Computed values

1. clean Ru(0001), reaction [C5H14NSi]* + Cu(hfac)2 → hfac* + [C5H14NSi]Cu(hfac)* (Cu(hfac)2 = bis(hexafluoroacetylacetonato)copper) at a full inhibitor layer of (dimethylamino)trimethylsilane (bound by SiMe3(NMe2) → SiC5H14N* + ½ H2; 1.9 per nm²), 1.57 nm² cell: optB88-vdW//r2SCAN+rVV10 (remark: not checked against measurements; from a constrained structure, not a true saddle) transition-state energy relative to the separated reactants -0.71 eV
2. aminated monoclinic HfO₂(001) surface with 3.8 NH₂ and 3.8 OH groups per nm² (all in bridging sites), reaction Ru(tmm)(CO)3 → Ru(tmm)(CO)2* + CO (Ru(tmm)(CO)3 = tricarbonyl(trimethylenemethane)ruthenium), 1.06 nm² cell: r2SCAN+rVV10 (remark: this method missed its lab check on barriers; a lower path may exist; a lower, reacted state exists; the slab has a lower form) activation barrier from the adsorbed state 1.66 eV
3. amorphous MoO₃, OH coverage 4.1 nm⁻² (native MoOx model), reaction C4H12NOSi* + H2 → C4H13NOSi + H* at a full inhibitor layer of bis(dimethylamino)dimethylsilane (bound by SiMe2(NMe2)2 + H* → SiC4H12N* + C2H7N; 2.0 per nm²), 1.46 nm² cell, gas at 10 Pa: transition-state theory on optB88-vdW//r2SCAN+rVV10 (remark: r2SCAN+rVV10 missed its lab check on layers' densities and losses; one patch of a glass that a learned potential made; with estimated vibrations) log10 of the first-order rate constant for reaction of the adsorbed species, in s⁻¹, at 250 °C -7.9
4. W native oxide, modeled as a-WO₃ with 4.1 OH/nm², reaction O-H* + MoO2Cl2 → O-MoO2Cl* + HCl at a full inhibitor layer of 3-hexyne (bound by hexyne + H* → C6H11*; 2.7 per nm²), less one molecule per cell,, 1.46 nm² cell: optB88-vdW//r2SCAN+rVV10 (remark: not checked against measurements; one patch of a glass that a learned potential made; the top may be a constrained point on the way into the layer) transition-state energy relative to the separated reactants -0.21 eV, activation barrier from the adsorbed state 0.51 eV, inhibitor-induced shift in transition-state energy (inhibited minus uninhibited surface, each at its best site) 0.07 eV
5. bare Cu(111), tetrakis(dimethylamido)hafnium adsorbed on a full inhibitor layer of octylphosphonic acid (bound by OctPO3H2 → PC8H18O3* + ½ H2; 5.4 per nm²), 1.48 nm² cell: optB88-vdW//r2SCAN+rVV10 (remark: not checked against measurements) adsorption energy for molecular (undissociated) adsorption, negative if favourable -0.75 eV
6. clean W(110), reaction Hf(NMe2)4 → C8H23HfN4* + H* (by C-H scission; Hf(NMe2)4 = tetrakis(dimethylamido)hafnium) at a full inhibitor layer of acetone (bound by acetone → C3H5O* + ½ H2; 4.7 per nm²), less one molecule per cell,, 1.48 nm² cell: r2SCAN+rVV10 Bader partial charge on the reacting W atom in the transition-state structure 0.27 e, Bader partial charge on the reacting C atom in the transition-state structure 0.24 e, Bader partial charge on the reacting H atom in the transition-state structure -0.24 e
7. a-Al₂O₃ (7.2 OH/nm²), reaction C4H11O3Si* + H2 → Si(nBu)(OH)3 + H* at a full inhibitor layer of butyltrihydroxysilane (bound by Si(nBu)(OH)3 + OH* → SiC4H11O3* + H2O; 3.6 per nm²), 1.11 nm² cell, gas at 10 Pa: transition-state theory on HSE06-D3(BJ)//r2SCAN+rVV10 (remark: r2SCAN+rVV10 missed its lab check on layers' densities and losses; one patch of a glass that a learned potential made; the slab has a lower form) log10 of the net rate per site in s⁻¹ at 150 °C, ignoring competing reactions -24.8, log10 of the net rate per site in s⁻¹ at 250 °C, ignoring competing reactions -19.5, log10 of the net rate per site in s⁻¹ at 350 °C, ignoring competing reactions -16.0, log10 of the net rate per site in s⁻¹ at 450 °C, ignoring competing reactions -13.6
8. amorphous SiO2 with 4.1 OH per nm², carrying the product of O-H* + Mo(MeCp)(CO)2(NO) → O-Mo(CO)2(NO)* + MeCpH, reaction Mo(CO)2(NO)* + H2 → Mo(CO)(NO)(H2)* + CO, 1.45 nm² cell: HSE06-D3(BJ)//r2SCAN+rVV10 (remark: not checked against measurements; one patch of a glass that a learned potential made; the saddle may be that of another motion; the slab has a lower form) activation barrier from the adsorbed state 1.52 eV, transition-state energy relative to the separated reactants 1.21 eV
9. O-terminated TiN(111) with 1 ML O on the sites of the next N layer and H on 1/3 of the O atoms, reaction Ru(C6H6)(chd) → Ru(C6H6)* + chd (Ru(C6H6)(chd) = (benzene)(1,3-cyclohexadiene)ruthenium), 0.93 nm² cell: r2SCAN+rVV10 (remark: crowded by its periodic images; its electronic state is in doubt) Ru–O separation at the saddle point for the bond that forms 2.25 Å, smallest of the 4 scissile ruthenium–carbon bond distances at the transition state 2.64 Å, longest ruthenium–carbon distance in the transition state among the 4 such bonds broken in the reaction 4.43 Å, lower bound on the saddle-point imaginary frequency 50 cm-1
10. Si(110), with one H on each top Si atom, reaction Si-H* + MoOCl4 → Si-Cl* + MoHOCl3, 1.25 nm² cell, gas at 10 Pa: transition-state theory on r2SCAN+rVV10 (remark: this method missed its lab check on sticking probabilities; an electron probably moves on adsorption; the path was followed in a higher electronic state; with estimated vibrations) log10 of the prefactor of the reaction from the adsorbed state in s⁻¹ at 250 °C 12.0, log10 of the first-order rate constant for reaction of the adsorbed species, in s⁻¹, at 250 °C -1.2
11. clean Mo(110), reaction [C4H7O]* + MoF6 → F* + [C4H7O]MoF5* at a full inhibitor layer of butanal (bound by butanal → C4H7O* + ½ H2; 5.9 per nm²), 1.54 nm² cell: r2SCAN+rVV10 (remark: other bonds change too) Bader partial charge on the reacting O atom in the transition-state structure -1.17 e, Bader partial charge on the reacting F atom in the transition-state structure -0.73 e
12. Si0.5Ge0.5(100), with OH on each dimer's Si and H on its Ge, on alternate sides of the row, reaction Ge-H* + Ru(EtCp)2 → Ge-Ru(EtCp)* + EtCpH (Ru(EtCp)2 = bis(ethylcyclopentadienyl)ruthenium), 1.22 nm² cell: optB88-vdW//r2SCAN+rVV10 (remark: r2SCAN+rVV10 missed its lab check on barriers; a lower path may exist; crowded by its periodic images; one random arrangement of the alloy) activation barrier from the adsorbed state 1.87 eV, transition-state energy relative to the separated reactants 0.72 eV
13. bare Pnma-NiSi(010) (b < a, c), reaction MoO2Cl2 → MoOCl2* + O* at a full inhibitor layer of butanethiol (bound by BuSH → C4H9S* + H*; 4.4 per nm²), less one molecule per cell,, 1.13 nm² cell: r2SCAN+rVV10 (remark: not checked against measurements; from a constrained structure, not a true saddle; the reference layer relaxed to a lower form; the slab has a lower form; the top may be a constrained point on the way into the layer) transition-state energy relative to the separated reactants -0.41 eV, inhibitor-induced shift in transition-state energy (inhibited minus uninhibited surface, each at its best site) 2.04 eV
14. disordered RuO₂ layer on Ru(0001), with 3.8 OH per nm² (a model of ruthenium's native oxide), bis(ethylcyclopentadienyl)ruthenium adsorbed on a full inhibitor layer of acetylacetone (enol) (bound by Hacac + OH* → C5H7O2* + H2O; 2.5 per nm²), less one molecule per cell,, 1.57 nm² cell, gas at 10 Pa: transition-state theory on optB88-vdW//r2SCAN+rVV10 (remark: not checked against measurements; its electronic state is in doubt; one patch of a glass that a learned potential made; with estimated vibrations) log10 θeq of the intact molecule at 250 °C, neglecting reactions -0.5